Simulation summary

| Compound | Space group | Method | Result |
|---|---|---|---|
| Cs3Cm(PO4)2 | P-3m1 | r²SCAN | distance to the next valence band of its spin 0.13 eV |
| HfPdZr2 | P4/mmm | r²SCAN | resistivity times mean free path along worst axis 13.8 ×10⁻¹⁶ Ω m² |